Computed values

WC run on monoclinic Ag₃As₂O₈Sc (space group C2/m) finished: calculated band gap = 0.95 eV
HSE06 hybrid DFT run on CeCoC2 (space group Cc) (remark: doubtful: it includes the strain energy of another functional's geometry) finished: enthalpy of formation = -0.27 eV per atom
TASK run on SrCu3 (space group R-3m), (11-20) surface, 6.2 Å film finished: density of electronic states g(E) within roughly 0.2 eV on either side of the Fermi level = 0.297 states/eV per atom
r2SCAN meta-GGA run on triclinic C₆Ta₃Ti₂W (space group P1̄), neutral Ta monovacancy (V_Ta) (site 2 of 2), 24-atom cell finished: average outward movement of the atoms coordinating the defect site = 0.036 angstrom, greatest distance moved by any host atom = 0.090 angstrom
r²SCAN+D3(BJ) run on monoclinic O₈Sr₂Zr₃(110) surface (space group C2/m), 16.9 Å film finished: γ_surf = 1.22 J m⁻²
EAM (force field) run on monoclinic Mo₈Ta₃ (space group C2/m) (remark: without LO-TO splitting) finished: ω_max(Γ) = 253 cm^-1
PET-MAD-S 1.6 (machine-learned potential) run on rhombohedral C₃Lu₈N (space group R3̄m) finished: B_0 = 60 GPa
DFT (PBEsol) run on Mn2NiAl3 (space group P4/mmm) (remark: without LO-TO splitting) finished: ω_max(Γ) = 345 cm^-1
r²SCAN+rVV10 run on tetragonal GaNiZr₄(101) surface (space group P4/mcc), 6.1 Å film finished: γ_surf = 1.99 J m⁻²
HSE06 hybrid DFT run on orthorhombic chromium selenide bromide (CrSeBr) (space group Pmmn), atomically thin sheet, 1 layer finished: net magnetic moment μ = 1.00 μB per atom
r²SCAN+rVV10 run on VPtS4 (space group C2/m), sheet, 1 layer finished: work function = 6.26 eV
HSE06 hybrid DFT run on cubic perovskite BaFeO₃, vanadium-on-Fe substitution, 1 in 7 finished: density of electronic states g(E) within roughly 0.4 eV on either side of the Fermi level = 0.080 states/eV per atom, spin polarisation in the vicinity of the Fermi level = 97.63 %, total magnetic moment per cell = 25 Bohr magnetons, highest spin magnetic moment among all atomic sites = 3.778 Bohr magnetons
optB88-vdW run on ZrTaIr2 (space group P4/mmm), (110) surface, 8.4 Å film finished: work function = 3.83 eV
r2SCAN meta-GGA run on rhombohedral InNi₈Sc₃ (space group R3m), neutral Ni monovacancy (V_Ni) (site 1 of 4), 36-atom cell finished: density of electronic states g(E) within roughly 0.4 eV on either side of the Fermi level = 0.785 states/eV per atom
r²SCAN+rVV10 run on tetragonal CdSnTe₄Zn₂(100) surface (space group I4̄), 13.0 Å film (remark: doubtful: the cells may differ in a second way, such as a distortion that only some of them made, so their differences needn't come from the stated change) finished: electron affinity χ = 4.18 eV
r2SCAN meta-GGA run on rutile germanium(IV) oxide, Cu-on-Ge substitution (Cu_Ge), 1 in 8 (remark: doubtful: the moment doesn't fit the electron count, so bands are partly filled on this k-mesh) finished: total magnetic moment per cell = 0.500 Bohr magnetons, highest spin magnetic moment among all atomic sites = 0.272 Bohr magnetons